Task: estimate the DFT (PBEsol) result for tetragonal HfZrMoAu in P4mm.
Answer: N(E) within ~0.2 eV of EF 0.751 states/eV per atom, ⟨vF⟩ 4.150 10⁵ m/s, shear modulus (VRH average) 48.35 GPa, isotropic Young's modulus in the Voigt–Reuss–Hill (VRH) scheme 131.7 GPa, elastic stiffness coefficient c11 244.7 GPa and elastic stiffness coefficient c12 129.2 GPa

Q: What does HSE06 hybrid DFT give for BaIrGe2 in R-3m?
A: The N(E) within ~0.2 eV of EF is 0.535 states/eV per atom, the ⟨vF⟩ is 4.987 10⁵ m/s, the shear modulus (VRH average) is 34.31 GPa, the isotropic Young's modulus in the Voigt–Reuss–Hill (VRH) scheme is 90.64 GPa, the elastic stiffness coefficient c11 is 165.8 GPa and the elastic stiffness coefficient c12 is 85.61 GPa.

Task: estimate the DFT (PBEsol) result for orthorhombic V₃MoSi₂ in Fmm2 (on the lattice of Ta3MoSi2).
Answer: N(E) within ~0.2 eV of EF 1.212 states/eV per atom, Drude plasma energy ħω_p averaged over directions 2.988 eV and direction-averaged resistivity scaling figure of merit (ρ0λ) 11.64 10⁻¹⁶ Ω m²

Q: What does DFT (PBEsol) give for tetragonal Zr₂RhAu in P4/mmm?
A: The N(E) within ~0.2 eV of EF is 0.949 states/eV per atom, the ⟨vF⟩ is 4.757 10⁵ m/s, the shear modulus (VRH average) is 31.85 GPa, the isotropic Young's modulus in the Voigt–Reuss–Hill (VRH) scheme is 89.39 GPa, the elastic stiffness coefficient c11 is 185.6 GPa and the elastic stiffness coefficient c12 is 109.1 GPa.

Q: What does DFT-LDA give for L12 PdCu₃ in Pm3̄m (at 4.5 GPa)?
A: The N(E) within ~0.2 eV of EF is 0.366 states/eV per atom and the ⟨vF⟩ is 7.138 10⁵ m/s.

Q: What does GFN1-xTB (tight binding) give for tetragonal Nb₂S in P4/nmm (+3% uniaxial strain along [110], other dimensions held) (remark: doubtful: it relaxed to a cell whose proportions differ from the given one's by over 8%)?
A: The N(E) within ~0.2 eV of EF is 1.475 states/eV per atom, the strain-induced change in total energy is 8.234 meV per atom and the uniaxial stress (+ tensile, − compressive) is 4.268 GPa.

Q: What does HISS give for hexagonal CrNi₅ in P6̄2m?
A: The N(E) within ~0.2 eV of EF is 0.323 states/eV per atom, the near-EF spin polarization is -39.90 % and the maximum local spin moment is 3.646 μB.

Q: What does HSE06 hybrid DFT give for tetragonal PdNiGe in P4/nmm (-0.5% uniaxial strain along [001])?
A: The N(E) within ~0.2 eV of EF is 0.131 states/eV per atom, the strain-induced change in total energy is 0.225 meV per atom and the uniaxial stress (+ tensile, − compressive) is -1.125 GPa.

Q: What does r²SCAN+rVV10 give for CrAl3 in I4/mmm (remark: not the ground state)?
A: The N(E) within ~0.2 eV of EF is 0.422 states/eV per atom, the ⟨vF⟩ is 4.860 10⁵ m/s, the near-EF spin polarization is -22.01 % and the maximum local spin moment is 2.439 μB.

Q: What does TM give for rhombohedral Hf₂OSe in R3m?
A: The N(E) within ~0.2 eV of EF is 0.413 states/eV per atom and the ⟨vF⟩ is 4.744 10⁵ m/s.

Task: estimate the SCAN+rVV10 result for tetragonal MoIr₂Al in P4/mmm.
Answer: N(E) within ~0.2 eV of EF 0.234 states/eV per atom and ⟨vF⟩ 8.476 10⁵ m/s

Task: estimate the DFT (PBEsol) result for rhombohedral Nb₅W₂ in R3̄m.
Answer: N(E) within ~0.2 eV of EF 0.965 states/eV per atom

Q: What does rVV10 give for trigonal WVS₃Se in P3m1?
A: The N(E) within ~0.2 eV of EF is 0.330 states/eV per atom, the near-EF spin polarization is -62.11 % and the maximum local spin moment is 0.771 μB.

Task: estimate the DFT-LDA result for rhombohedral Zr₂TiFe₃ in R3̄m.
Answer: N(E) within ~0.2 eV of EF 0.955 states/eV per atom and near-EF spin polarization -7.08 %

In experiments on unstrained TiN (Fm-3m), the plasma energy is 7 eV.
Task: estimate the DFT (PBEsol) result for rock-salt TiN in Fm-3m (+3.6% shear strain between [001] and [110]).
Answer: N(E) within ~0.2 eV of EF 0.400 states/eV per atom, ⟨vF⟩ 7.267 10⁵ m/s, Drude plasma energy ħω_p averaged over directions 7.910 eV, direction-averaged resistivity scaling figure of merit (ρ0λ) 5.926 10⁻¹⁶ Ω m², strain-induced change in total energy 6.632 meV per atom and τ 6.166 GPa

Q: What does optB88-vdW give for monoclinic Zn₂Al in C2/m?
A: The N(E) within ~0.2 eV of EF is 0.305 states/eV per atom.

Q: What does HSE12s give for VCuPd2 in I-4m2?
A: The N(E) within ~0.2 eV of EF is 0.332 states/eV per atom, the near-EF spin polarization is 21.73 % and the maximum local spin moment is 2.390 μB.

Task: estimate the DFT (PBEsol) result for HfNbInAl in P4mm.
Answer: N(E) within ~0.2 eV of EF 0.476 states/eV per atom, ⟨vF⟩ 4.155 10⁵ m/s, shear modulus (VRH average) 62.71 GPa, isotropic Young's modulus in the Voigt–Reuss–Hill (VRH) scheme 161.6 GPa, elastic stiffness coefficient c11 237.7 GPa and elastic stiffness coefficient c12 65.67 GPa

Q: What does LDA+SOC give for Ti3Te4 in R-3m?
A: The N(E) within ~0.2 eV of EF is 1.436 states/eV per atom, the maximum local spin moment is 0.695 μB and the largest orbital moment magnitude on any atom is 0.020 μB.

Q: What does mBEEF give for orthorhombic Nb₂Ru₂CN in Imm2?
A: The N(E) within ~0.2 eV of EF is 0.763 states/eV per atom.

Q: What does AM05 give for tetragonal LuAgO in P4/nmm?
A: The N(E) within ~0.2 eV of EF is 0.175 states/eV per atom.

Task: estimate the DFT (PBEsol) result for L12 Pt₃Pb in Pm3̄m.
Answer: N(E) within ~0.2 eV of EF 0.297 states/eV per atom and ⟨vF⟩ 2.969 10⁵ m/s

Q: What does HISS give for SrZn2AlGe in I4mm?
A: The N(E) within ~0.2 eV of EF is 0.184 states/eV per atom.

Task: estimate the r²SCAN+D3(BJ) result for rhombohedral titanium monofluoride in R3̄m (+2% biaxial strain in the (0001) plane) (remark: doubtful: the average over energy may be far from the value at the Fermi level itself, and can even change the other way).
Answer: N(E) within ~0.2 eV of EF 0.392 states/eV per atom and ⟨vF⟩ 1.146 10⁵ m/s